First-principles data

Formula & System & Functional & net Bader charge on the Ba atom [e] & Total Bader charge on the ligands [e] & Outward movement of the Ba atom [angstrom] & Shortest Ba-surface bond distance, d$_{min}$ [angstrom] & Number of remaining Ba–surface bonds \\
\hline
BaF$_2$(111) surface & top Ba atom (originally bonded to 7 F) carrying 1 C2H5 (the surface has 1 F fewer), 1.48 nm² cell & r2SCAN+rVV10 & 1.69 & -0.77 & 0.00 & 2.63 & 6 \\